Calculated properties

α-cristobalite SiO2(101) with 4.9 single silanols per nm², band of the O-H stretch of OH bonded to Hf (the lower in wavenumber of 2 such; one mode per cell) at the reacting site after the step Hf-O-H* + SiMe3(NMe2) → Hf-O-SiMe3* + HNMe2 (earlier: HfCl4 binds at O-H and loses Cl as HCl, then H2O replaces the grafted group's Cl with OH, releasing HCl (three times)), 1.6 nm² cell by PBEsol (remark: not checked against measurements; another conformer than in r2SCAN+rVV10; a dipole slope is far from the other methods'; the product may have lower forms; rough, from few k-points) → infrared intensity (per cell, summed over both in-plane directions) 37 km/mol
Si(100)-(2×1), with one OH and one H on each dimer, and every OH on the same side of the row, band of the Si-O stretch of OH bonded to Si (mixed with the motion of the slab's own bonds; 4 modes per cell), 1.2 nm² cell by PBEsol (remark: not checked against measurements) → infrared intensity (per cell, field normal to the surface) 250 km/mol